First-principles data

Task: estimate the r²SCAN result for the Fe7Al (114) surface (I4/mmm, #139).
Answer: E_surf 2.4 J/m²

Q: What does the study of adsorption in HSE06 (starting from r²SCAN's structures) give for the orthorhombic SrHfO3 (001) surface (Pnma, #62) (slab: large)?
A: The OH adsorption energy (HSE06) is 1.04 eV.